Calculated properties

Compound	Case	Functional	Remark	Energy relative to the wurtzite film [meV per formula unit]
planar-constrained hexagonal h-Al₀.₇₅Sc₀.₂₅N doped with Si on 6.25% of cation sites and charge-balanced by 2.08% cation vacancies	epitaxially strained to the (0001) plane of the wurtzite phase at +1% biaxial strain, single Al₃₂Sc₁₂Si₃N₄₈ SQS	DFT (LDA)	not checked against measurements	181.4
layered hexagonal (held flat) AlN with Zn on 16.7% of the cation sites and Zr on 16.7% of the cation sites	clamped to the wurtzite phase's (0001) plane at -3% biaxial strain, one quasi-random Al32Zn8Zr8N48 cell	DFT-r2SCAN	not checked against measurements	502.5
layered hexagonal Al₀.₆₇Sc₀.₃₃N doped with 16.7 cat% Y, held flat	epitaxially strained to the (0001) plane of the wurtzite phase at +3% biaxial strain, single Al₂₄Sc₁₆Y₈N₄₈ SQS	DFT (LDA)	not checked against measurements	33.2
AlN in the flat-layer P6_3/mmc-type hexagonal structure (planarity imposed), with Zn on 8.33% and Ti on 8.33% of cation sites	epitaxially strained to the (0001) plane of the wurtzite phase at +1% biaxial strain, single Al₄₀Zn₄Ti₄N₄₈ SQS	HSE06 on r²SCAN+rVV10 geometries	not checked against measurements	285.5